Calculated properties

a single Ru atom adsorbed on Cu(100) was studied in transition-state theory on r2SCAN+rVV10 (remark: this method missed its lab check on barriers), where its rate constant k_hop(25 °C) per path, easiest direction equals 1.8 s⁻¹, its rate constant k_hop(100 °C) per path, easiest direction equals 540 s⁻¹, its rate constant k_hop(250 °C) per path, easiest direction equals 360000 s⁻¹ and its rate constant k_hop(400 °C) per path, easiest direction equals 1.3e+07 s⁻¹. a single adatom of Mo on the Ru(0001) substrate capped with one pseudomorphic Pd layer was studied in transition-state theory on PBEsol with r2SCAN+rVV10's prefactor (remark: not checked against measurements; functionals disagree on its spin; the added element's arrangement is assumed; only a scale, as the barrier is under 3 kT), where its rate constant k_hop(250 °C) per path, easiest direction equals 7e+10 s⁻¹ and its rate constant k_hop(400 °C) per path, easiest direction equals 1.3e+11 s⁻¹.